Calculated properties

When PbFCl-type lanthanum oxychloride (-1.5% biaxial strain in the (001) plane) is calculated with AM05, the energy relative to the unstrained cell is 3.715 meV/atom and the mean in-plane stress, positive in tension is -2.114 GPa.
We ran LDA on 2H-SiGe (-2.25% uniaxial strain along [1-100], other dimensions held) and found that its energy relative to the unstrained cell is 6.009 meV/atom and its uniaxial stress, positive in tension is -4.224 GPa.
We ran EAM (force field) on AlCu (space group Pmmn) (+3.6% biaxial strain in the (010) plane) (remark: doubtful: it relaxed to a cell whose proportions differ from the given one's by over 8%) and found that its energy relative to the unstrained cell is 7.592 meV/atom and its mean in-plane stress, positive in tension is 2.007 GPa.
When TiCoGe (space group P-62m) (+1.6% biaxial strain in the (0001) plane) is calculated with MACE-MPA-0 (machine-learned potential), the energy relative to the unstrained cell is 3.655 meV/atom and the mean in-plane stress, positive in tension is 2.485 GPa.
We ran rigid-ion Morse (force field) on Ba2TiSnO6 (space group P4mm) (+1.5% uniaxial strain along [110]) (remark: doubtful) and found that its energy relative to the unstrained cell is 1.509 meV/atom and its uniaxial stress, positive in tension is 2.364 GPa.
We ran PBEsol on CdZnF4 (space group Cmmm) (-1% uniaxial strain along [100]) and found that its energy relative to the unstrained cell is 0.582 meV/atom and its uniaxial stress, positive in tension is -1.109 GPa.
When ilmenite sodium bismuthate (space group R-3) (+5.4% shear strain between [11-20] and [1-100]) is calculated with PBE+D3, the energy relative to the unstrained cell is 4.904 meV/atom and the shear stress is 1.946 GPa.
We ran PBEsol on NbVO5 (space group Cm) (-3.6% biaxial strain in the (001) plane) and found that its energy relative to the unstrained cell is 34.15 meV/atom and its mean in-plane stress, positive in tension is -10.77 GPa.